Task: estimate the PBEsol ΔSCF on r²SCAN+rVV10 geometries result for a surface Mo atom (bonded to H and 10 Mo; level with the adsorbate-free surface's top heavy atom; one of 4 alike) beside the adsorbed product of the step SiH3* → SiH2* + H* (earlier: SiH4 dissociates at its bond to H) on bare Mo(110) (coverage 0.89 per nm²) (remark: its lab check passed, but had no case like this; the product may have lower forms).
Answer: EB(Mo 3d5/2) (EF = 0, calibrated to one experimental line) 227.71 eV and binding energy offset of the molybdenum 3d5/2 photoemission peak from the substrate's own peak -0.19 eV